{"formula": "Ni₈PtCo₄(100) surface", "sg": "C2/m, monoclinic", "case": "7.8 Å thick", "xc": "r2SCAN", "calculated bandgap energy [eV]": 0.00}
{"formula": "SnRhLu(101̄0) surface", "sg": "P6̄2m, hexagonal", "case": "6.5 Å thick", "xc": "HSE06", "calculated bandgap energy [eV]": 0.00}
{"formula": "PdRh₅Mn₆", "sg": "Cmmm, orthorhombic", "xc": "PBEsol+DMFT", "calculated bandgap energy [eV]": 0.00}
{"formula": "Ga2SSe2", "sg": "Cm", "xc": "HSEsol", "calculated bandgap energy [eV]": 2.29}
{"formula": "ZnMg₂SSe₂(100) surface", "sg": "Cmc2₁, orthorhombic", "case": "18.5 Å thick", "xc": "HISS+SOC", "calculated bandgap energy [eV]": 3.97}
{"formula": "europium dicarbide (EuC₂)", "sg": "I4/mmm, tetragonal", "case": "(100) surface plane, 7.6 Å thick", "xc": "PBEsol", "calculated bandgap energy [eV]": 0.00}
{"formula": "RhIrMg₄Ge₂(112̄0) surface", "sg": "P6̄m2, hexagonal", "case": "4.3 Å thick", "xc": "r2SCAN", "calculated bandgap energy [eV]": 0.00}
{"formula": "cadmium carbodiimide (CdCN₂)", "sg": "R3̄m, rhombohedral", "xc": "LDA", "calculated bandgap energy [eV]": 2.22}